{"formula": "β-trisilicon tetranitride", "case": "nitrogen-site selenium (SeN), lowest formation energy configuration for each q", "xc": "HSE06", "remark": "a doubtful state; its two charges lie on unlike sites or axes; a charge isn't stable at this strain; not checked against measurements", "Fermi level above EV at which the stable charge state changes between -1 and -3, with -2% biaxial strain in the (001) plane [eV]": 3.928}
{"formula": "cadmium(II) telluride (CdTe)", "sg": "F-43m, #216", "xc": "r2SCAN", "Bader charge of Cd (on the site beside 4 Te) [e]": 0.60, "Bader charge of Te (on the site beside 4 Cd) [e]": -0.60}
{"formula": "monoclinic P21/c Hf0.5Zr0.5O2 doped with 6.25% Ti on the cation sites", "case": "fully relaxed Hf15Zr15Ti2O64 supercell, one special quasi-random structure", "xc": "r2SCAN+rVV10", "effective coordination number of oxygen": 3.4, "average first-shell bond length of O [angstrom]": 2.124}
{"formula": "α-cristobalite SiO2(101) with 4.9 F per nm²", "case": "etch step (*O)2SiF2 + COF2(g) → (*O)SiF3 + *OCOF (COF2 breaking the Si-O back bond; once the site has reacted with 1 HF), 1.63 nm² cell", "xc": "RPBE//r2SCAN+rVV10", "remark": "r2SCAN+rVV10 missed its lab check on barriers", "intrinsic activation barrier (referenced to the adsorbed reactants) [eV]": 2.24, "relative TS energy (separated reactants = 0) [eV]": 2.45, "ΔE‡_rev [eV]": 1.74, "effective barrier (largest energy rise from an earlier to a later state along the pathway) [eV]": 2.45}
{"formula": "amorphous In-Ga-Zn oxide (In:Ga:Zn = 1:1:2)", "case": "O atom (bonded to 1 In, 2 Ga and 1 Zn; 2.84 Å from the defect) at interstitial H (charge -1; as H on metal; nearest metals Ga at 1.6 Å, Zn at 1.9 Å, Zn at 2.3 Å, In at 3.0 Å and Zn at 3.2 Å)", "xc": "r2SCAN", "remark": "such values missed their lab check; a learned potential made the glass; usually not the lowest form at this charge; includes a lasting rearrangement of the glass", "oxygen-17 quadrupolar coupling C_Q [MHz]": 3.35, "EFG asymmetry parameter η": 0.56}
{"formula": "an intermediate of the gas-phase ligand exchange MoO2Br2 + AlH(CH3)2 → MoH(O)2Br + Al(CH3)2Br", "case": "singlet, with both the old and the new bonds", "xc": "ωB97X-D3(BJ)", "relative entropy at 298 K and 1 bar (vs. separated reactants) [J/(mol K)]": -171.3, "Mo–Al distance for the extra bond between the two reactants [angstrom]": 3.13, "MBO of the extra Mo–Al bond between the two reactants": 0.18, "q_Hirshfeld (first reactant fragment) [e]": -0.03}
{"formula": "aluminium arsenide (AlAs)", "case": "aluminum-site copper (CuAl), in the q = -2 charge state", "xc": "PBEsol (partly with r2SCAN force constants) + T-matrix", "remark": "not checked against measurements; the defect's scattering is probably a little low; a weak resonance can come from the cell's size", "phonon-scattering resonance frequency f_res [THz]": 1.9}
{"formula": "clean ruthenium (0001) surface", "case": "ordered monolayer of the thiol C11H24OS (R-SH → RS* + ½ H2, R = 11-hydroxyundecyl), areal density 4.54 nm⁻², 2-molecule supercell", "xc": "optB88-vdW on rev-vdW-DF2 geometries", "remark": "not checked against measurements", "average reaction energy per adsorbate (uncoated surface and gas as reference, negative = favourable) [eV]": -3.41}
{"formula": "a 5-layer stack of BN in Ab Ba Ab Ba Ab stacking", "case": "sites lettered from the bottom, anions in capitals", "xc": "LDA", "remark": "not checked against measurements; the LDA lacks long-range dispersion", "interlayer binding energy Eb per interface [meV Å⁻²]": 10.05}
{"formula": "an isolated pair of neutral Ru and Rh atoms", "case": "lowest electronic state found, head-on collision, by centre-of-mass energy", "xc": "scalar-relativistic ωB97M-V", "remark": "not checked against measurements", "closest-approach distance at 1000 eV [angstrom]": 0.690, "closest-approach distance at 3000 eV [angstrom]": 0.4909}
{"formula": "gaseous FeCpMe(CO)", "case": "name: carbonyl(cyclopentadienyl)(methyl)iron", "xc": "ωB97X-D3(BJ)", "ZPE correction [eV]": 3.511}
{"formula": "isolated system of one neutral nitrogen atom and one neutral antimony atom", "case": "unrestricted formalism, lowest electronic state obtained", "xc": "scalar-relativistic r2SCAN", "S² expectation value at an internuclear distance of 1.6 Å": 0.00, "S² expectation value at an internuclear distance of 1.8 Å": 0.00}